Simulation summary

Compound & Space group & Case & Method & Calculated band gap [eV] \\
\hline
NaMgSb & #129 & - & DFT-r2SCAN & 1.50 \\
Hf$_3$TiS$_8$ & #115 & - & GW (G0W0 from PBE) & 1.06 \\
Zr$_{10}$Al$_3$P$_3$ & #189 & - & DFT-PBEsol & 0.00 \\
GeSb & #123 & - & DFT (LDA) & 0.00 \\
GeSiO$_4$ & #65 & +2% biaxial strain in the (001) plane & DFT-PBEsol & 2.80 \\
CuAu-ordered GaAlAs2 & P-4m2 & - & GW (G0W0 from PBEsol) & 1.82 \\
VTiCN & #123 & -2% uniaxial strain along [001] & PW91 & 0.00 \\
RbGaCuAs$_2$ & #115 & - & DFT-PBE & 0.00 \\
InBPAs & #160 & - & revPBE & 0.00 \\
Na$_2$In$_2$S$_3$ & #12 & +1.6% biaxial strain in the (010) plane, other dimensions held & PBE0@PBE & 2.72 \\
Na$_4$Cl$_3$Br & #47 & - & DFT-r2SCAN & 4.52 \\
CoVSe4 & Cmmm & - & BLYP & 0.00 \\
Nb$_2$W$_2$Se$_7$Te & #8 & - & DFT (LDA) & 0.00 \\
MoFeNi$_2$P$_2$ & #38 & - & DFT-PBE & 0.00 \\
YLuAl2O6 & I-42m & - & DFT-PBEsol & 3.77 \\
Pb$_7$S$_4$Se$_3$ & #166 & - & DFT-PBE & 0.45 \\